rocksalt strontium monoselenide (Fm-3m, no. 225) by r2SCAN+rVV10 -> ΔEf -2.4 eV per atom [lab value: formation enthalpy = -385.8 kJ/mol (298 K)]
BaAl(BO3)F2 (P63/m) by r2SCAN+rVV10 -> D_calc 4.55 g/cm^3, energy relative to competing phases -20 meV per atom, crystal binding energy relative to isolated atoms 6.33 eV per atom